First-principles data

Task: estimate the HSE06+D3(BJ)//r²SCAN+rVV10 result for Ir_6 cluster on the clean m-HfO2(-111) surface (lowest-energy structure found, unreacted with the surface) (remark: the same calculation in r2SCAN+rVV10 missed its lab check; rests on an intact structure that is metastable against reacting with the surface).
Answer: island binding energy per atom with respect to well-separated adatoms (> 0 if bound) 1.96 eV, energy released per atom on forming the adsorbed cluster from free gas-phase atoms (positive if exothermic) 4.69 eV and energy cost of dividing into two surface-bound clusters with 4 and 2 atoms 2.32 eV

Q: What does r²SCAN+rVV10 give for Al0.75Sc0.25N in the NaCl (B1) structure containing 2.08% zinc and 2.08% silicon on the metal sites (stress-free, Al34Sc12SiZnN48 SQS supercell, one configuration)?
A: The Al effective coordination number is 5.9, the mean bond length at Al sites is 2.055 Å, the Sc effective coordination number is 5.9, the mean bond length at Sc sites is 2.152 Å, the Zn effective coordination number is 5.7 and the mean bond length at Zn sites is 2.146 Å.

Task: estimate the rev-vdW-DF2 result for the Al[N(CH3)2]2 adsorbate on the Al-terminated Al3Ti(110) slab (remark: this method missed its lab check).
Answer: formation energy relative to Al(s), CH4(g), NH3(g) and H2(g) 1.10 eV

Q: What does RPBE give for interstitial F in Ru2Al3 (I4/mmm) (remark: not checked against measurements)?
A: The defect formation energy relative to the lowest-energy F site at the Ru-rich limit where a native defect becomes spontaneous is 0.18 eV, the defect formation energy relative to the lowest-energy F site at the Al-rich limit where a native defect becomes spontaneous is 2.03 eV and the formation energy relative to the most stable F site, at the midpoint of the chemical potential range is 0.99 eV.

Task: estimate the ωB97M-V/SMD//B3LYP-D4 result for hydrolytic cleavage of the silicon–oxygen bond of the SiO2 model compound SiF3-OSiH3 by H3O⁺ in aqueous acid (3 added explicit waters, c(etchant) = 1 mol/L, along the associative path) (remark: this method missed its lab check; probably too high, as the hydronium must stay beside the bond).
Answer: ΔE‡_elec(gas) contribution to ΔG‡ (25 °C) 128.4 kJ mol⁻¹, continuum solvation component of the Gibbs free energy barrier at 25 °C -133.1 kJ mol⁻¹, zero-point energy contribution to the Gibbs free energy of activation at 25 °C 9.7 kJ mol⁻¹, thermal enthalpy contribution to ΔG‡ at 25 °C -7.7 kJ mol⁻¹ and activation entropy term −TΔS‡ at 25 °C 69.7 kJ mol⁻¹

Q: What does PBE0-D3(BJ)/SMD//B3LYP-D4 give for Si–N bond cleavage in the silicon nitride cluster model Si(OH)3-N(SiH3)2 by HF with acetic acid in aqueous solution (3 extra explicit H2O, [preassociated etchant] = 1 M, associative mechanism) (remark: this method missed its lab check; ωB97M-V's Si-N barriers are far below those from measured etch rates)?
A: The Gibbs energy of activation at 25 °C taken as the largest increase from the reactants or any preceding minimum is 64.8 kJ mol⁻¹ and the decadic logarithm of the Eyring–Polanyi rate per bond in s⁻¹ at 25 °C with the pre-formed etchant complex at 1 mol dm⁻³ is 1.4.

Task: estimate the RPBE//rev-vdW-DF2 result for the reaction MoO2Cl2* → MoOCl2* + O* on Si-terminated hexagonal MoSi2(10-11) (remark: this method puts whole depositions too far uphill).
Answer: reaction energy E_rxn, non-interacting separate adsorbates -0.49 eV

Task: estimate the PBE0-D3(BJ)//ωB97X-D3(BJ) result for the gas-phase ion-pair formation e⁻ + ZnMe(NHMe) → Zn(NHMe)⁺ + CH3⁻ + e⁻ (remark: not checked against measurements; a ground state's spin is unsure).
Answer: minimum energy thermochemically required for the reaction at 0 K 10.84 eV

Q: What does r²SCAN+rVV10 give for the reaction AsH3 → AsH2* + H* (with the H going to the surface's O, opening one of the surface's Si-O bonds) on methylated amorphous SiO2 with 2.8 × 10¹⁴ Si-CH3/cm² and 1.4 × 10¹⁴ OH/cm² (SiOCH model) (1.45 nm² supercell) (remark: one patch of a glass that a learned potential made; the slab may have a lower form)?
A: The d_TS(H–O) of the bond formed in the reaction is 1.04 Å, the d_TS(As–Si) of the bond formed in the reaction is 2.83 Å, the d_TS(As–H) of the bond cleaved in the reaction is 2.03 Å, the d_TS(O–Si) of the bond cleaved in the reaction is 1.88 Å and the lower bound on the magnitude of the imaginary vibrational frequency at the transition state is 180 cm^-1.

Q: What does TASK on r²SCAN+rVV10 geometries give for 2H-stacked MoSe2 (P63/mmc) in which niobium substitutes for 4.17% of the molybdenum atoms (impurity density 6.7×10²⁰ cm⁻³) (bulk layered host at its undoped r2SCAN+rVV10 lattice constants, regularly spaced neutral dopants, without spin-orbit effects) (remark: not checked against measurements)?
A: The dopant-induced VB edge shift (host-core reference) is 0.074 eV, the unfolded spectral weight of the valence band maximum is 96 %, the Nb character at the top of the valence band is 3.3 %, the CBM energy of the doped crystal relative to the pristine CBM, after alignment at the host cores is 0.031 eV, the unfolded weight at the conduction band edge E_c is 97 % and the proportion of the CBM wavefunction residing on Nb is 0.4 %.

Task: estimate the ωB97X-D3(BJ) result for gaseous SiMeBr⁺ (doublet, cation of: bromo(methyl)silicon).
Answer: zero-point vibrational energy 1.012 eV, smallest harmonic wavenumber 76 cm^-1 and highest harmonic vibrational frequency 3184 cm^-1

Task: estimate the LAK on r²SCAN geometries result for an O atom (bonded to 1 In and 2 Zn at 1.91 to 2.16 Å) in a-In-Zn-O (cation ratio In:Zn = 1:1) (defect-free, melt-quenched sample 4) (remark: such values missed their lab check; a learned potential made the glass).
Answer: ¹⁷O quadrupolar coupling constant C_Q 3.59 MHz

Q: What does vdW-DF2 give for N,N'-dimethylacetamidine adsorbed on bare Cu(111) (coverage 1.14 per nm², intact)?
A: The d_min(N_ads-Cu_surf) is 2.17 Å.

Task: estimate the ωB97X-D3(BJ) result for gaseous TaBr2 (name: tantalum dibromide) (remark: a ground state's spin is unsure).
Answer: distance from central Ta to ligand Br 2.435 Å and Br–Ta–Br valence angle 180 deg

Task: estimate the RPBE//r²SCAN+rVV10 result for the reaction SiMe3(NMe2) → SiMe3* + NMe2* (dissociative adsorption) on bare monoclinic WO3(001) (1.08 nm² cell) (remark: r2SCAN+rVV10 missed its lab check on barriers; a structure isn't fully relaxed; the path was followed in a higher electronic state).
Answer: backward reaction barrier 1.59 eV

Q: What does rev-vdW-DF2 give for Sb in place of one Ta atom 0.8 Å below the Si-terminated TaSi2(10-12) surface (Sb relaxes off the site) (remark: this method missed its lab check on pure metals; metastable, as the impurity lies lower away from the site; reference state: metastable, as a structure with a displaced host atom lies lower)?
A: The energy of segregation from the corresponding site 4.2 Å deep to this site (negative if favorable) is -3.35 eV.